Simulation summary

Ti3NbPd2 in P4/mmm by r2SCAN -> R at λ = 450 nm 49 %, R at λ = 550 nm 53 %, R at λ = 633 nm 62 %, R at λ = 650 nm 63 %
Pt$_{4}$CuZn$_{8}$ in No. 25 by r2SCAN -> R at λ = 450 nm 52 %, R at λ = 550 nm 62 %, R at λ = 633 nm 64 %, R at λ = 650 nm 64 %
Mg$_{2}$Ni$_{6}$BC in No. 225 by r2SCAN -> R at λ = 450 nm 42 %, R at λ = 550 nm 52 %, R at λ = 633 nm 52 %, R at λ = 650 nm 53 %
MgAl in No. 63 by r2SCAN -> R at λ = 450 nm 84 %, R at λ = 550 nm 84 %, R at λ = 633 nm 84 %, R at λ = 650 nm 84 %
SrMgAgSi$_{2}$ in No. 119 by r2SCAN -> R at λ = 450 nm 43 %, R at λ = 550 nm 42 %, R at λ = 633 nm 40 %, R at λ = 650 nm 40 %
CaRh$_{4}$In$_{3}$ in No. 123 by r2SCAN -> R at λ = 450 nm 50 %, R at λ = 550 nm 50 %, R at λ = 633 nm 55 %, R at λ = 650 nm 55 %
Sc2RuGe in P4/mmm by r2SCAN -> R at λ = 450 nm 48 %, R at λ = 550 nm 48 %, R at λ = 633 nm 54 %, R at λ = 650 nm 54 %
ZrTiSbP in No. 187 by r2SCAN -> R at λ = 450 nm 48 %, R at λ = 550 nm 47 %, R at λ = 633 nm 47 %, R at λ = 650 nm 47 %
CrRuRh$_{2}$ in No. 139 by r2SCAN -> R at λ = 450 nm 67 %, R at λ = 550 nm 72 %, R at λ = 633 nm 74 %, R at λ = 650 nm 75 %
SrIn$_{5}$Al in No. 123 by r2SCAN -> R at λ = 450 nm 68 %, R at λ = 550 nm 73 %, R at λ = 633 nm 78 %, R at λ = 650 nm 78 %
Sr$_{3}$Ga$_{2}$SnSi in No. 44 by r2SCAN -> R at λ = 450 nm 46 %, R at λ = 550 nm 45 %, R at λ = 633 nm 41 %, R at λ = 650 nm 40 %
La2Rh3PdSi4 in P-4m2 by r2SCAN -> R at λ = 450 nm 41 %, R at λ = 550 nm 44 %, R at λ = 633 nm 53 %, R at λ = 650 nm 53 %
YAgAu2Al2 in P-3m1 by r2SCAN -> R at λ = 450 nm 48 %, R at λ = 550 nm 54 %, R at λ = 633 nm 68 %, R at λ = 650 nm 69 %
CaEuFeNbO$_{6}$ in No. 216 by r2SCAN+U -> R at λ = 450 nm 15 %, R at λ = 550 nm 14 %, R at λ = 633 nm 16 %, R at λ = 650 nm 16 %
Ca$_{3}$YIn$_{2}$ in No. 26 by r2SCAN -> R at λ = 450 nm 51 %, R at λ = 550 nm 55 %, R at λ = 633 nm 55 %, R at λ = 650 nm 54 %
Ca$_{3}$Zn$_{9}$Si$_{2}$ in No. 71 by r2SCAN -> R at λ = 450 nm 60 %, R at λ = 550 nm 62 %, R at λ = 633 nm 65 %, R at λ = 650 nm 65 %
Ba$_{3}$Au$_{2}$Zn in No. 123 by r2SCAN -> R at λ = 450 nm 43 %, R at λ = 550 nm 44 %, R at λ = 633 nm 49 %, R at λ = 650 nm 52 %
Hf$_{5}$CN$_{4}$ in No. 166 by r2SCAN -> R at λ = 450 nm 46 %, R at λ = 550 nm 88 %, R at λ = 633 nm 92 %, R at λ = 650 nm 93 %
MoGa$_{5}$ in No. 182 by r2SCAN -> R at λ = 450 nm 60 %, R at λ = 550 nm 57 %, R at λ = 633 nm 57 %, R at λ = 650 nm 57 %
MgHfZr in No. 107 by r2SCAN -> R at λ = 450 nm 54 %, R at λ = 550 nm 58 %, R at λ = 633 nm 58 %, R at λ = 650 nm 58 %
Ti$_{7}$VN$_{8}$ in No. 225 by r2SCAN -> R at λ = 450 nm 26 %, R at λ = 550 nm 68 %, R at λ = 633 nm 75 %, R at λ = 650 nm 76 %
URh2B2C in I4/mmm by r2SCAN -> R at λ = 450 nm 53 %, R at λ = 550 nm 56 %, R at λ = 633 nm 56 %, R at λ = 650 nm 57 %
BaLaAg$_{2}$ in No. 11 by r2SCAN -> R at λ = 450 nm 47 %, R at λ = 550 nm 50 %, R at λ = 633 nm 55 %, R at λ = 650 nm 56 %
CoPdRhS$_{4}$ in No. 74 by r2SCAN -> R at λ = 450 nm 47 %, R at λ = 550 nm 45 %, R at λ = 633 nm 44 %, R at λ = 650 nm 45 %
Zr$_{4}$PN$_{2}$ in No. 63 by r2SCAN -> R at λ = 450 nm 51 %, R at λ = 550 nm 56 %, R at λ = 633 nm 55 %, R at λ = 650 nm 56 %
La3Al2Ge2 in C2/m by r2SCAN -> R at λ = 450 nm 45 %, R at λ = 550 nm 48 %, R at λ = 633 nm 50 %, R at λ = 650 nm 50 %
HfZrMnIr in F-43m by r2SCAN -> R at λ = 450 nm 56 %, R at λ = 550 nm 55 %, R at λ = 633 nm 50 %, R at λ = 650 nm 50 %
Pd9ZnIn2 in P4/mmm by r2SCAN -> R at λ = 450 nm 59 %, R at λ = 550 nm 66 %, R at λ = 633 nm 67 %, R at λ = 650 nm 67 %
MgRh2Ge2 in I4/mmm by r2SCAN -> R at λ = 450 nm 44 %, R at λ = 550 nm 53 %, R at λ = 633 nm 56 %, R at λ = 650 nm 56 %
Cl3 La6 Pt1 Ru2 in C2/m, no. 12 by r2SCAN+rVV10 -> R at λ = 450 nm 37 %, R at λ = 550 nm 36 %, R at λ = 633 nm 37 %, R at λ = 650 nm 37 %
Y$_{3}$Pt$_{3}$Al in No. 63 by r2SCAN -> R at λ = 450 nm 43 %, R at λ = 550 nm 57 %, R at λ = 633 nm 58 %, R at λ = 650 nm 58 %
YAgZn in P63/mmc by r2SCAN -> R at λ = 450 nm 43 %, R at λ = 550 nm 67 %, R at λ = 633 nm 74 %, R at λ = 650 nm 74 %